Calculated properties

Q: What does harmonic transition-state theory on RPBE//rev-vdW-DF2 give for the reaction Ru(CH3)Cp(CO)2* → RuCp(CO)2* + CH3* on Ru(0001) precovered with 7.5 NH per nm² (slab area 1.59 × 10⁻¹⁴ cm² per cell) (remark: the layer has a lower arrangement that the search missed; may be too fast, as any rise to the separated fragments isn't counted; the reactant is unbound in this method, so this means little)?
A: The 200 °C forward rate constant, log10(k/s⁻¹) is 2.3, the 300 °C forward rate constant, log10(k/s⁻¹) is 4.1 and the 400 °C forward rate constant, log10(k/s⁻¹) is 5.4.

Task: estimate the rev-vdW-DF2 result for the reaction SiCl4* → SiCl3* + Cl* on Ru/Si-terminated CsCl-type RuSi(110) with 6.2 CO per nm² preadsorbed (slab area 0.97 × 10⁻¹⁴ cm² per cell) (remark: this method missed its lab check on clean surfaces' barriers; DFT didn't follow the whole path).
Answer: activation energy from the adsorbed reactant 1.12 eV and ETS − E(gas-phase reactant) 0.68 eV

Task: estimate the G0W0@ωB97X-D3(BJ)//ωB97X-D3(BJ) result for gaseous MnCp(CO)2(OH2) (name: aquadicarbonyl(cyclopentadienyl)manganese) (remark: not checked against measurements).
Answer: binding energy of the occupied level numbered 19 from the HOMO, degenerate sets counted once 20.0 eV, binding energy of the occupied level numbered 20 from the HOMO, degenerate sets counted once 22.5 eV, binding energy of the occupied level numbered 21 from the HOMO, degenerate sets counted once 27.0 eV and binding energy of the occupied level numbered 22 from the HOMO, degenerate sets counted once 33.5 eV

Task: estimate the LC-ωPBE-D3(BJ)/SMD//B3LYP-D4 result for Si–Si bond scission in SiF3-SiH3 (Si cluster model) by aqueous F⁻ in the presence of NH4⁺ (associative mechanism, 3 additional explicit waters, preformed etchant complex at 1 mol/L) (remark: this method missed its lab check; no saddle was found, so a constrained structure stands in for it).
Answer: relative Gibbs energy of TS1 (Si-F formation, 25 °C, separated reactants taken as zero) 30.5 kJ mol⁻¹

Q: What does RPBE//r2SCAN+rVV10 give for the etch step (*Ge)(*GeF)GeF2 + HCl(g) → (*Ge)GeClF2 + *GeHF (HCl breaking the Ge-Ge chain bond; once the site has reacted with 1 F2) on Ge(110) with a monolayer of F (one on each outermost Ge atom) (simulation box with 1.36 nm² in-plane area) (remark: r2SCAN+rVV10 missed its lab check on barriers)?
A: The E(TS) − E(adsorbed reactants) is 1.30 eV, the transition-state energy minus the sum of the isolated reactant energies is 1.33 eV and the reverse activation barrier is 0.69 eV.

Task: estimate the ωB97M-V//ωB97X-D3(BJ) result for gaseous Fe(OAc)3⁺ (cation of: tris(acetato)iron).
Answer: multiplicity of the electronic ground state 3

Task: estimate the DFT-r2SCAN result for an O atom (bonded to 2 In and 3 Zn at 1.97 to 2.61 Å) in amorphous InZnO_x (In/Zn = 5/1) (defect-free, melt-quenched sample 5) (remark: such values missed their lab check; a learned potential made the glass).
Answer: ¹⁷O QCC (C_Q) 1.26 MHz and quadrupole asymmetry parameter η 0.64

Q: What does transition-state theory on PBEsol with r2SCAN+rVV10's prefactor give for a single Co adatom on one layer of pseudomorphic Cu on Ir(111) (remark: not checked against measurements; the added element's arrangement is assumed)?
A: The rate constant k_hop(25 °C) per path, easiest direction is 3.6e+10 s⁻¹ and the rate constant k_hop(100 °C) per path, easiest direction is 8.4e+10 s⁻¹.

Q: What does r2SCAN+rVV10 give for a Br atom (bonded to Si, and to Hf of the surface; one of 2 alike) of intact adsorbed SiBr4 on hydroxylated monoclinic HfO2(-111) surface (2.3 terminal OH/nm², 2.3 bridging OH/nm²) (areal coverage of 0.76 per square nanometer) (remark: partly dissociated, with a bond stretched by over 18%; at best metastable, as a reacted form is lower)?
A: The interatomic distance between bonded Br and Si atoms is 2.47 Å, the distance from adsorbate Br to the bonded surface Hf atom is 2.93 Å and the z coordinate relative to the highest non-hydrogen atom of the slab without adsorbate is 1.4 Å.

Task: estimate the DD-RSH-CAM result for interstitial Cl in BiSbTe3 in P2/m (an ordered alloy) (remark: a lower state may be missing; this method missed its lab check).
Answer: maximum stable charge state 1 e and lowest value of q among the stable charge states -1 e

Q: What does HSE06-D3(BJ)//r2SCAN+rVV10 give for the reaction O-SiH(NMe2)2* + NH3 → O-Si(NH2)(NMe2)2* + H2 (co-reactant's ligand exchange; following O-H* + SiH(NMe2)3 → O-SiH(NMe2)2* + HNMe2; the grafted Si is bonded to one O of the surface) on hydroxylated α-cristobalite SiO2(101) (single silanols, 4.9 OH/nm²) (simulation box cross-sectional area: 1.63 nm2)?
A: The computed thin-slab Eg including surface states prior to reaction is 5.27 eV, the highest occupied level of the slab relative to the vacuum level before the reaction is -6.13 eV, the position of the initial slab's lowest empty electronic state relative to E_vac is -0.86 eV, the computed transition-state bandgap of the thin slab with surface states included is 5.01 eV, the computed thin-slab band gap including surface states after the reaction and removal of any gaseous product is 5.19 eV and the post-reaction HOMO level of the slab relative to E_vac (any gaseous by-product removed) is -5.94 eV.

Q: What does r2SCAN on HSE06 geometries give for the Ti_Mg–B_Mg pair in cubic MgO (magnesium oxide) in #225 (charge -1, spin 1, about Cs symmetry, nucleus: O with 5 Mg at 1.96 to 2.07 Å, 3.68 Å from the atom with the most spin, mean of 2 alike) (remark: in a test radical the isotropic part was over 25% off the all-electron value)?
A: The ¹⁷O Fermi contact term is -11.4 MHz and the A_dip(¹⁷O) (A∥ = A_iso + 2A_dip) is -2.11 MHz.

Q: What does DFT-HSE06 give for the V_N–Si_Al pair in wurtzite aluminum nitride in #186 (spin-polarized, total moment 0 μB at charge state +2 and 1 μB at charge state +1) (remark: the pair isn't bound at some charges; such values missed their lab check)?
A: The emission FWHM at 0 K for electron capture in charge state +2 is 0.52 eV and the spectral width of the emission at T = 0 K (h⁺ capture, initial q = +1) is 0.51 eV.

Q: What does DFT-r2SCAN give for an O atom (bonded to 2 In and 2 Zn at 1.90 to 2.19 Å) in amorphous InZnO_x (In/Zn = 1/1) (defect-free, melt-quenched sample 5) (remark: such values missed their lab check; a learned potential made the glass)?
A: The ¹⁷O QCC (C_Q) is 1.71 MHz and the quadrupole asymmetry parameter η is 0.65.

Task: estimate the DD-PBE0 on HSE06 geometries result for Cu_La in hexagonal lanthanum oxide (charge +1, spin 1/2, about C1 symmetry, nucleus: La with 7 O at 2.26 to 2.80 Å, 2.75 Å from the atom with the most spin) (remark: a lower, rearranged state exists).
Answer: atomic spin population (Voronoi partitioning) -0.005 electrons

Q: What does r2SCAN+rVV10 give for the reaction Sn-O + NH3 → Sn-NH2 + H-O of one molecule with one Sn-O bond in SnO2 in the amorphous state (local geometry of one bond selected for a low transition state: length 2.01 Å, Sn–O–Sn angles involving it 132° and 138°, 6 O nearest neighbours at the attacked Sn, 3 Sn at the leaving O) (remark: not checked against measurements; a learned potential made the glass; other bonds change too; the search is unsure in glasses with a metal)?
A: The ΔE(free molecule + empty glass → pre-reaction complex) is -0.44 eV.

Task: estimate the ωB97M-V/C-PCM//B3LYP-D4 result for the aqueous cleavage of the Zr-O bond of Zr(OSiH3)2(OH)-OSiH3 (a cluster model of a silicate of Zr) by HF with H3O⁺ (3 further explicit waters, etchant at 1 mol/L, its parts already together, a path on which the metal first binds the new group) (remark: this method missed its lab check; includes the metal's uptake of water; the metal may hold too few waters; forms with a further bridge, which can be much lower, were left out).
Answer: ΔG(separated reactants → Zr-O cleavage TS3) at 25 °C -80.1 kJ mol⁻¹ and ΔG of the product complex vs. separated reactants (25 °C) -84.2 kJ mol⁻¹

Task: estimate the LAK on r2SCAN geometries result for carbon-doped AlAs (F-43m) with a dopant concentration of 6.8×10²⁰ atoms/cm³ (3.12% of the arsenic replaced) (regularly spaced neutral dopants, constrained to the pristine r2SCAN cell, no SO coupling) (remark: not checked against measurements).
Answer: number of free holes per dopant atom 1

Task: estimate the r2SCAN+rVV10 result for an N atom (in C2H6N; bonded to 2 C, and to Ti of the surface) of the adsorbed product of the step Zr(NMe2)4 → Zr(NMe2)3* + NMe2* on bare (100) face of TiN (areal coverage of 0.86 per square nanometer) (remark: the program warned about the relaxation's electronic state; the product may have lower forms).
Answer: interatomic distance between bonded N and C atoms 1.44 Å, distance from adsorbate N to the bonded surface Ti atom 1.99 Å and z coordinate relative to the highest non-hydrogen atom of the slab without adsorbate 2.1 Å

Q: What does DFT-r2SCAN give for one helium atom introduced into the amorphous Ta2N structure (mean across simulation boxes, uncorrected for zero-point motion) (remark: not checked against measurements; a cell of the glass isn't fully settled; a most stable site has a host atom moved to another place, and a lower one may have been missed; a learned potential made the glass)?
A: The lowest solution energy per atom vs. He gas is 1.23 eV.

Q: What does ωB97X-D3(BJ) give for the transition state for the gas-phase ligand-exchange reaction MoO2Br2 + SiCl(CH3)3 → MoO2BrCl + SiBr(CH3)3 (on the singlet surface)?
A: The distance between the Mo and Br atoms of the bond being broken is 2.57 Å, the breaking-bond Mo-Br MBO is 0.69, the distance between the Si and Cl atoms of the bond being broken is 2.49 Å, the breaking-bond Si-Cl MBO is 0.48, the d(Mo–Cl) of the forming bond is 2.48 Å and the Mo–Cl Mayer bond order (forming bond) is 0.62.

Task: estimate the r2SCAN ΔSCF on r2SCAN+rVV10 geometries result for a C atom (bonded to 2 N, and to Ti of the surface) of intact adsorbed 1,3-dimethylimidazol-2-ylidene on hydroxylated anatase TiO2(001), with 4.7 terminal OH per nm² (coverage 0.78 per nm²) (remark: the real surface's full reconstruction is left out; at best metastable, as a reacted form is lower).
Answer: C 1s core-level binding energy (CLBE, from the surface's pre-adsorption vacuum level, aligned to one measured peak) 291.03 eV

Task: estimate the r2SCAN+rVV10 result for one NH3 molecule in GeO2 in the amorphous state (at one cell's bottleneck, in a ring of 11 Ge and 11 O atoms, centred 2.21 Å from the nearest atom of the undisturbed glass, closest contact H to O 1.84 Å, at the transition state) (remark: a learned potential made the glass; a lower path may be missing).
Answer: harmonic vibrational frequency of the guest's 7th highest mode with the glass atoms frozen 560 cm⁻¹, harmonic vibrational frequency of the guest's 8th highest mode with the glass atoms frozen 440 cm⁻¹, harmonic vibrational frequency of the guest's 9th highest mode with the glass atoms frozen 300 cm⁻¹, harmonic vibrational frequency of the guest's 10th highest mode with the glass atoms frozen 280 cm⁻¹ and harmonic vibrational frequency of the guest's 11th highest mode with the glass atoms frozen 240 cm⁻¹

Q: What does r2SCAN molecular dynamics give for the recoil ejection of F from the surface of Si(111), with one H on each top Si atom, then modified (added HF: 3.5 per nm²) (kick along the outward normal to the F atom, which has 1 F-Si bond to the surface and lies 0.28 Å below the highest atom, 1.15 nm² cell at 0 K, one trajectory after a recoil of 4.66 eV, the departing fragment being the kicked atoms with any ligands that hung on them, less any that have broken away) (remark: may be off, as the trajectory didn't conserve energy well)?
A: The M_frag (atomic spheres) at 8.06 fs is 0.00 μ_B, the M_frag (atomic spheres) at 17.01 fs is 0.00 μ_B, the M_frag (atomic spheres) at 36.51 fs is 0.00 μ_B, the M_frag (atomic spheres) at 56.01 fs is 0.00 μ_B, the M_frag (atomic spheres) at 146.01 fs is 0.06 μ_B and the M_frag (atomic spheres) at 285.51 fs is 0.06 μ_B.